Simulation summary

Formula & Space group & Case & Functional & Remark & Result \\
\hline
a-InGaO (In:Ga = 1:2) & - & Ga atom (bonded to 4 O; 2.56 Å from the defect) at an O vacancy (charge +2; the missing O was bonded to 3 Ga; nearest metals Ga at 2.2 Å, Ga at 2.6 Å, Ga at 2.6 Å, Ga at 3.1 Å and Ga at 3.2 Å) & r2SCAN & such values missed their lab check; a learned potential made the glass; includes a lasting rearrangement of the glass & quadrupole coupling C_Q of ⁷¹Ga 23.8 MHz; field-gradient asymmetry η 0.67 \\
polar orthorhombic hafnia & Pca2$_1$ & Si incorporated on the Hf sublattice complexed with Sc incorporated on the Hf sublattice, charge -2, spin 1/2, about C1 symmetry, nucleus: Sc with 7 O at 2.13 to 2.35 Å, part of the defect, 3.25 Å from the atom with the most spin & HSE06 & not checked against measurements; the electron may be partly the host's own & quadrupole coupling eQVzz/h of ⁴⁵Sc -9.70 MHz; field-gradient asymmetry η 0.52 \\
amorphous In$_2$O$_3$ containing one interstitial N$_2$ molecule & - & at a site beside a void where it rests at charge 0 as an N2 molecule, with N bonded to no metal, and N bonded to In at 2.53 Å, In at 2.64 Å, Fermi level at the conduction band minimum, against N2 gas & DD-PBE0 & a learned potential made the glass; not checked against measurements; without dispersion; one site in one model; includes a lasting rearrangement of the glass & formation energy (charge 0) 1.56 eV \\
gaseous Ti(CH3O)3Br & - & - & ωB97X-D3(BJ) & - & dipole moment 4.31 D \\
zinc oxide (ZnO) & - & Sn incorporated on the Zn sublattice complexed with Mg incorporated on the Zn sublattice, charge +1, spin 1/2, about Cs symmetry, nucleus: O with 1 Mg at 1.96 Å and 3 Zn at 1.97 to 2.02 Å, 3.18 Å from the atom with the most spin & HSE06 & probably depends on the cell's size & isotropic ¹⁷O hyperfine coupling a -24.2 MHz; axial ¹⁷O hyperfine coupling b (A∥ = a + 2b) -1.22 MHz; quadrupole coupling eQVzz/h of ¹⁷O 1.95 MHz; field-gradient asymmetry η 0.24; net spin on the atom (in its Voronoi cell) 0.013 electrons; net s spin on the atom (in its PAW sphere) 0.003 electrons \\
ordered In$_{0.25}$Al$_{0.75}$P & P$\bar{4}$3m & N in an interstitial position, alloy with ordered site occupancies & HSE06 & a lower state may be missing; this method missed its lab check & highest stable charge 1 e; lowest stable charge -1 e \\
amorphous oxide with a metal composition of In:Ga:Zn = 2:3:1 & - & O atom (bonded to 1 In, 1 Ga and 2 Zn; 3.20 Å from the defect) at an O vacancy with one H 3.9 Å away (charge -1; as H on metal; the missing O was bonded to 1 In, 2 Ga and 1 Zn; the metals nearest to the vacant site are Zn at 1.5 Å, Ga at 1.8 Å, Ga at 2.1 Å, Zn at 2.6 Å and In at 3.6 Å) & r2SCAN & not checked against measurements; a learned potential made the glass; metals trap two of the electrons, and in HSE06 such forms are almost never as stable as charge +1; without the cell's charged background, about 0.2 eV higher per unit of positive charge; with the core hole its sign may differ & initial-state O 1s binding-energy shift (relative to its element's mean in the defect-free film) 0.01 eV; initial-state O 1s binding-energy shift (relative to the same atom without the defect) -0.03 eV \\
PF$_2$* on tetragonal MoSi$_2$(110) (Mo/Si termination) & - & - & rev-vdW-DF2 & this method missed its lab check; some starts fell apart, so it may be short-lived & formation energy (against HF(g), PH3(g) and H2(g)) -1.85 eV \\
N replacing O near the interface of an amorphous Al$_2$O$_3$ layer on amorphous InGa$_3$Zn$_2$O$_8$ & - & site in the amorphous InGa$_3$Zn$_2$O$_8$ film, 0.2 Å off interface 1, bonds to 1 aluminum, 1 gallium and 1 zinc & TASK & one site in one model; a metastable level in HSE06; includes a wider rearrangement of the stack; not converged with the cell's size; the same calculation in HSE06 missed its lab check & transition level above valence band of amorphous InGa3Zn2O8 (+2/+1) 1.41 eV \\
4H-silicon carbide & - & O incorporated on the C sublattice complexed with Ga incorporated on the Si sublattice, 4H polytype, charge 0, spin 1/2, on the hexagonal site of Si and the quasi-cubic site of C, about C1 symmetry, nucleus: Si with 4 C at 1.88 to 1.90 Å, 2.88 Å from the atom with the most spin & PBEsol on HSE06 geometries & - & net spin on the atom (in its Voronoi cell) 0.034 electrons \\
*Zr(C$_2$H$_5$)Cl$_3$ + *H → *ZrCl$_3$ + *C$_2$H$_6$ on ZrAl$_3$(110) (D0₂₃, Al-terminated) & - & - & rev-vdW-DF2 & the saddle is only one stage's, and another may be higher; DFT didn't follow the whole path & Zr-C distance in the transition state (breaking bond) 2.43 Å; C-H distance in the transition state (forming bond) 1.50 Å; magnitude of the transition state's imaginary frequency (rigid slab) 923 cm-1; net Bader charge on the adsorbate in the transition state -1.39 e; zero-point correction to the forward barrier 0.00 eV \\
the reaction Mo(PhEt)2(g) + 32 H2O(g) → Mo(s) + 16 CO2(g) + 42 H2(g) & - & PhEt: ethylbenzene & ωB97M(2) with measured sublimation enthalpies & the same calculation in ωB97M-V missed its lab check & reaction enthalpy at 298 K 13.06 eV \\